N_O with added F near the a-Al2O3/a-InGaZnO4 interface, 6.5 Å into the amorphous InGaZnO4 from interface 1 by TASK (remark: one site in one model; includes a wider rearrangement of the stack; the same calculation in HSE06 missed its lab check) → thermodynamic transition level ε(0/-2) relative to the valence band maximum of amorphous InGaZnO4 1.33 eV
an O vacancy with 2 N in place of 2 O beside it near the interface of amorphous SiO2 on amorphous InGaZnO4 (model 2), 6.6 Å into the amorphous InGaZnO4 from interface 1 by TASK (remark: one site in one model; the defect moves or rebonds away from this site; an unsure charge correction; the same calculation in HSE06 missed its lab check) → thermodynamic transition level ε(+3/+2) relative to the valence band maximum of amorphous InGaZnO4 1.11 eV
an O vacancy with added 2 H near the interface of amorphous HfO2 on amorphous InGaZnO4, 0.8 Å into the amorphous InGaZnO4 from interface 1 by HSE06 (remark: one site in one model; one charge is only metastable; the glass itself may hold the carrier; the passivant doesn't stay bonded at the defect; includes a wider rearrangement of the stack; this method missed its lab check) → thermodynamic transition level ε(+4/+2) relative to the valence band maximum of amorphous InGaZnO4 2.93 eV